Simulation summary

Calculations on L12 MnNi3 (Pm-3m) with r2SCAN yield a magnetic moment of 1.39 μB per atom. When it is measured, the saturation moment per atom is 1.02 μB (Cu3Au type (L1_2)).